DFT results

[r²SCAN] tetragonal bismuth tungsten oxide (space group P42/mnm), H_i (q = 0) center, cell size N_atoms = 36 (remark: doubtful): maximum spin magnetic moment on a single atom = 0.744 μB